Computed values

crystal  space group  functional  remark  net spin moment [μ_B/atom]
tetragonal La2TmRu2  #139  r2SCAN  4f moments left out  0.0